First-principles data

- Al0.25Ga0.75N capped with Si3N4 on its polar surfaces, N atom (bonded to 2 Si at 1.62 to 1.69 Å with an angle of 117°; 2.4 Å from the defect's centre; 3.9 Å into the amorphous Si3N4 from the interface at the N face (000-1) of Al0.25Ga0.75N) at interstitial H (charge -1; 5.4 Å into the amorphous Si3N4 from the interface at the N face (000-1) of Al0.25Ga0.75N) in a stack: HSE06 (remark: one small model of the interface; includes a wider rearrangement of the stack) q_IAO(N) in the ground state -1.22 e
- (001)Si/Si4O5N2 structure, N atom (bonded to 3 Si at 1.74 to 1.85 Å; 3.0 Å from the defect's centre; 2.0 Å into the amorphous Si4O5N2 from the interface) at an N vacancy (charge +1; 1.6 Å into the amorphous Si4O5N2 from the interface) in a stack: HSE06 (remark: one small model of the interface) q_IAO(N) in the ground state -1.09 e
- amorphous Al2O3 on amorphous InGaZnO4, added N atom (bonded to 2 O at 1.23 Å and 1 In at 2.29 Å; 1.8 Å into the amorphous Al2O3 from the interface) at an O vacancy with added N (charge +5; 1.8 Å into the amorphous Al2O3 from the interface) in a stack: HSE06 (remark: one small model of the interface; includes a wider rearrangement of the stack; an unsure alignment; atoms move off their sites) q_IAO(N) in the ground state 0.37 e